RPBE//rev-vdW-DF2 predicts that the decomposition of surface-bound HCOOH to surface-bound COOH and H on Rh(111) with 6.0 coadsorbed CO per nm² (1.01 nm² surface supercell) has an activation energy from the adsorbed reactant of 0.77 eV and an ETS − E(separately adsorbed products) of 0.93 eV.